First-principles data

| crystal | space group | case | theory | remark | result |
|---|---|---|---|---|---|
| RuIr | No. 164 | (0001) in-plane biaxial strain of -3% | rev-vdW-DF2 | doubtful: the average over energy may be far from the value at the Fermi level itself, and can even change the other way | density of states within about 0.2 eV of the Fermi level 0.902 states/eV per atom |
| NiCu4S5 | I-4 | - | HSE06 | - | density of states within about 0.2 eV of the Fermi level 0.463 states/eV per atom |
| ErSnO | No. 129 | - | PBEsol | - | density of states within about 0.2 eV of the Fermi level 2.254 states/eV per atom; spin polarisation near the Fermi level -86.29 %; largest spin moment on one atom 2.656 μB |
| Sc₄AlC₂Pb | No. 187 | - | LDA | - | density of states within about 0.2 eV of the Fermi level 0.449 states/eV per atom |
| A15 V₃Sn | No. 223 | - | HSE06 | - | density of states within about 0.2 eV of the Fermi level 0.786 states/eV per atom |
| MgScPt₄Ge₂ | No. 38 | - | HSE06 | - | density of states within about 0.2 eV of the Fermi level 0.238 states/eV per atom |
| HfPd₂In | No. 123 | (001) in-plane biaxial strain of -0.8% | MS-B86bl | - | density of states within about 0.2 eV of the Fermi level 0.477 states/eV per atom; mean Fermi velocity 4.494 10⁵ m/s; energy relative to the unstrained cell 1.333 meV/atom; mean in-plane stress, positive in tension -1.332 GPa |
| Mo2Al3 | I4/mmm | +2.4% biaxial strain in the (001) plane, other dimensions held | r²SCAN | - | density of states within about 0.2 eV of the Fermi level 0.456 states/eV per atom; energy relative to the unstrained cell 16.83 meV/atom; mean in-plane stress, positive in tension 7.162 GPa |
| Rh₂Co₃ | No. 139 | pressure: 4 GPa | PBEsol | - | density of states within about 0.2 eV of the Fermi level 1.323 states/eV per atom; spin polarisation near the Fermi level -20.49 %; largest spin moment on one atom 1.632 μB; magnetocrystalline anisotropy (positive for an easy axis) -0.084 meV/atom; magnetocrystalline anisotropy per volume (positive for an easy axis) -1.159 MJ/m³; orbital moment of the most magnetic element 0.063 μB |
| Ru₄ZnGa₅ | No. 123 | - | SG4 | - | density of states within about 0.2 eV of the Fermi level 0.592 states/eV per atom |
| Ba3Mg3In2Ga | P-62m | +2% biaxial strain in the (11-20) plane | LDA | - | density of states within about 0.2 eV of the Fermi level 0.898 states/eV per atom |
| Mo₂AlN | No. 194 | (112̄0) in-plane biaxial strain of +2% | PBEsol | - | density of states within about 0.2 eV of the Fermi level 0.663 states/eV per atom; energy relative to the unstrained cell 8.405 meV/atom; mean in-plane stress, positive in tension 6.687 GPa |
| IrCoRhAl₄ | No. 38 | (001) in-plane biaxial strain of -2% | PBEsol | - | density of states within about 0.2 eV of the Fermi level 0.399 states/eV per atom; energy relative to the unstrained cell 13.38 meV/atom; mean in-plane stress, positive in tension -7.968 GPa |
| Ti2Nb3Co5 | P4/mmm | on the lattice of Ti2Nb3Ru5 | PBEsol | - | density of states within about 0.2 eV of the Fermi level 1.197 states/eV per atom; spin polarisation near the Fermi level 11.38 %; elastic constant C11 -759.4 GPa; elastic constant C12 -852.5 GPa; elastic constant C13 851.4 GPa; elastic constant C33 -410.8 GPa |
| Fe₂Pd | No. 164 | with the lattice vectors of Fe₂Ni | WC | - | density of states within about 0.2 eV of the Fermi level 1.269 states/eV per atom; spin polarisation near the Fermi level -46.54 %; largest spin moment on one atom 2.632 μB |
| Sc₃CoGa₃Ge₂ | No. 189 | - | OFR2 | - | density of states within about 0.2 eV of the Fermi level 0.299 states/eV per atom |